First-principles data

MnAl3 (space group Pnma)
functional: r2SCAN
E_form: -0.14 eV per atom
expt.: MnAl3 (phase not stated): formation enthalpy = -15.3 kcal/mol, or -0.166 eV/atom (298 K)

PdSe2(001) on a GaAs(110) substrate
functional: r2SCAN+rVV10 with HSE06 band edges
valence-band edge of PdSe2 above that of GaAs: -0.0723 eV

CuInO2(01-12) on a cubic GeTe(110) substrate
functional: r2SCAN+rVV10 with HSE06 band edges
valence-band edge of CuInO2 above that of GeTe: -1.53 eV
conduction-band edge of CuInO2 above that of GeTe: -0.122 eV

CaMg2Bi2(0001) contacted by Ca(111)
functional: r2SCAN+rVV10 with HSE06 band edges
remark: this method failed a lab check: a barrier's change between two metals on one substrate
electron injection barrier: 0.488 eV

Li(110)/CoSi(100) interface, fit 3
functional: r2SCAN+rVV10
W_sep: 2.19 J/m2
minimum interfacial distance: 2.39 angstrom
Φ(Li) − Φ(CoSi): -1.35 eV

Sn(100)/LaGa2(10-11) interface
functional: r2SCAN+rVV10
W_sep: 1.58 J/m2
minimum interfacial distance: 2.79 angstrom
Φ(Sn) − Φ(LaGa2): 0.444 eV

P-6m2 MoP(10-10) on Fm-3m Cu(100)
functional: r2SCAN+rVV10
W_sep: 3.03 J/m2
minimum interfacial distance: 2.21 angstrom
Φ(MoP) − Φ(Cu): 0.730 eV

Fd-3m CoAl2O4(100) on R-3m Cs2O(10-14)
functional: r2SCAN+rVV10
minimum interfacial distance: 1.69 angstrom

Re(0001) on Y2SiO5(−111) (X2 oxyorthosilicate structure)
functional: r2SCAN+rVV10 with HSE06 band edges
electron injection barrier: 3.00 eV

junction between InPSb (Sb fraction 0.9375) and InGaSb (In fraction 0.5625), coherently strained to (001)-oriented In0.625Ga0.375Sb
functional: HSE06 + SOC
conduction-band edge of In0.5625Ga0.4375Sb above that of InP0.0625Sb0.9375: 0.0275 eV
valence-band edge of InP0.0625Sb0.9375 above that of In0.5625Ga0.4375Sb: 0.0284 eV
theoretical Eg(InP0.0625Sb0.9375): 0.0751 eV
theoretical Eg(In0.5625Ga0.4375Sb): 0.131 eV

amorphous SiO2/HfO2 with an oxide layer of 75% Ce and 25% Nd
functional: r2SCAN
remark: a learned potential made the glass
ΔVt: -0.556 V
additional thickness: 2.93 angstrom
energy per cation relative to the crystalline oxide: 0.296 eV

cubic spinel ZnIn2O4
functional: G₀W₀@r2SCAN, before the exciton
theoretical G₀W₀ quasiparticle gap (excitonic effects neglected): 3.27 eV

junction between AlGaAs (Al fraction 0.0625) and InAlP (In fraction 0.75), coherently strained to (001)-oriented GaAs
functional: HSE06 + SOC
conduction-band edge of In0.75Al0.25P above that of Al0.0625Ga0.9375As: 0.155 eV
valence-band edge of Al0.0625Ga0.9375As above that of In0.75Al0.25P: 0.474 eV
theoretical Eg(Al0.0625Ga0.9375As): 1.37 eV
theoretical Eg(In0.75Al0.25P): 2.00 eV

BaCdSbF (space group P4/nmm, No. 129), start: r²SCAN
functional: G₀W₀@r2SCAN
minimum direct G0W0 band gap (r2SCAN starting point): 1.07 eV
r2SCAN-based G0W0 direct–fundamental gap difference: 0.00 eV

P6/mmm NbAu2(10-11) on Pnma TiSi(210)
functional: r2SCAN+rVV10
W_sep: 2.86 J/m2
minimum interfacial distance: 2.47 angstrom
Φ(NbAu2) − Φ(TiSi): 0.175 eV

Nb(110)/TiSi2(021) [Cmcm] interface
functional: r2SCAN+rVV10
W_sep: 3.90 J/m2
minimum interfacial distance: 2.46 angstrom
Φ(Nb) − Φ(TiSi2): -0.124 eV

PbTe(100)/SrSb2O6(10-12) interface
functional: r2SCAN+rVV10
W_sep: 0.631 J/m2
minimum interfacial distance: 2.30 angstrom
interfacial dipole energy: -0.677 eV

rutile-structured SnO2(110) with a Pt3Sn(111) overlayer
functional: r2SCAN+rVV10
interlayer distance at the interface: 1.91 angstrom

tetragonal ZrO2(100)/CaGeN2(100) interface
functional: r2SCAN+rVV10
W_sep: 2.13 J/m2
minimum interfacial distance: 2.12 angstrom
interfacial dipole energy: -0.551 eV

CuSe2(010)/HfB2(10-11) interface
functional: r2SCAN+rVV10
W_sep: 2.27 J/m2
minimum interfacial distance: 2.02 angstrom
Φ(CuSe2) − Φ(HfB2): 0.877 eV

amorphous SiO2 with a Pd3Zr metal gate
functional: r2SCAN
remark: a learned potential made the glass
effective work function (EWF): 4.24 eV
electrode work function (WF) after interface cleavage: 4.21 eV
unrelaxed Wad: 0.953 J/m2

C2/m ZnV2O6(001) on C2/c BiVO4(110), fit 3
functional: r2SCAN+rVV10 with HSE06 band edges
valence-band edge of ZnV2O6 above that of BiVO4: -0.741 eV
conduction-band edge of ZnV2O6 above that of BiVO4: -0.296 eV

fluorite-structured CdF2(111) with a Ni(111) overlayer
functional: r2SCAN+rVV10 with HSE06 band edges
electron injection barrier: 0.489 eV

Sr4As2O(110) contacted by Os(10-10)
functional: r2SCAN+rVV10 with HSE06 band edges
remark: this method failed a lab check: a barrier's change between two metals on one substrate
electron injection barrier: 0.260 eV
hole injection barrier: 1.49 eV

Hf2Te(001)/TaRu(101) interface
functional: r2SCAN+rVV10
W_sep: 2.35 J/m2
minimum interfacial distance: 2.53 angstrom
Φ(Hf2Te) − Φ(TaRu): -1.21 eV

Li(110)/LaGa2(10-12) interface, fit 4
functional: r2SCAN+rVV10
W_sep: 1.85 J/m2
minimum interfacial distance: 2.60 angstrom
Φ(Li) − Φ(LaGa2): -0.768 eV

AlP(110)/Si3Ge(112) [diamond structure (110)] interface
functional: r2SCAN+rVV10
W_sep: 2.64 J/m2
minimum interfacial distance: 2.29 angstrom
interfacial dipole energy: -0.353 eV

Sc2C (space group P-3m1, No. 164)
functional: r2SCAN
largest site-resolved magnetic moment: 0.10 μB
volume magnetization μ0M: 0.00 T
absolute spin polarisation at the Fermi level: 0.00 %
energy of the lowest non-ferromagnetic order relative to the ferromagnetic state: -26 meV per magnetic atom

YGe3(010)/cubic CdSe(100) interface
functional: r2SCAN+rVV10
minimum interfacial distance: 2.75 angstrom
interfacial dipole energy: -1.34 eV

Cmcm BaPdS2(010) on P63/mmc InSe(0001)
functional: r2SCAN+rVV10
W_sep: 0.324 J/m2
minimum interfacial distance: 3.35 angstrom
interfacial dipole energy: -0.962 eV

NaMgF3(010) on a Ta3N5(110) substrate
functional: r2SCAN+rVV10 with HSE06 band edges
valence-band edge of NaMgF3 above that of Ta3N5: -4.53 eV
conduction-band edge of NaMgF3 above that of Ta3N5: 2.84 eV

Mn5Ge3(0001)/Ru(0001) interface
functional: r2SCAN+rVV10
W_sep: 3.87 J/m2
minimum interfacial distance: 2.49 angstrom
Φ(Mn5Ge3) − Φ(Ru): -0.662 eV